First-principles data

TaCrC2 (R-3m, rhombohedral) by DFT-PBEsol -> DOS near E_F (about ±0.2 eV) 0.548 states/eV per atom, average Fermi velocity 3.544 10⁵ m/s, spin polarization near the Fermi level 31.95 %, largest local magnetic moment (spin contribution) 1.710 Bohr magnetons
PtAu (P-6m2), +1.5% biaxial strain in the (0001) plane by DFT-PBE (remark: doubtful) -> DOS near E_F (about ±0.2 eV) 0.549 states/eV per atom
W3Re (Immm, orthorhombic), +1.6% uniaxial deformation along [010], cell otherwise fixed by SCAN -> DOS near E_F (about ±0.2 eV) 0.594 states/eV per atom, average Fermi velocity 6.610 10⁵ m/s
TaMo5 (P2/m) by SCAN -> DOS near E_F (about ±0.2 eV) 0.452 states/eV per atom
AuO2 (Cmcm, orthorhombic) by r2SCAN+rVV10 -> DOS near E_F (about ±0.2 eV) 0.754 states/eV per atom
HfNbSi4 (F222) by DFT-PBEsol -> DOS near E_F (about ±0.2 eV) 0.227 states/eV per atom
TaW3Si3Ge (Pmm2), -1.6% biaxial strain in the (100) plane by DFT (LDA) -> DOS near E_F (about ±0.2 eV) 0.544 states/eV per atom
SnReSe4 (P-6m2, hexagonal), shear strain of +3.6% between the [11-20] and [1-100] directions by optB88-vdW -> DOS near E_F (about ±0.2 eV) 0.554 states/eV per atom, energy relative to the unstrained structure 2.319 meV atom⁻¹, shearing stress 0.859 GPa